DFT results

- Sc4ZrN5 (space group I4/mmm), (112) facet: r2SCAN meta-GGA work function 2.34 eV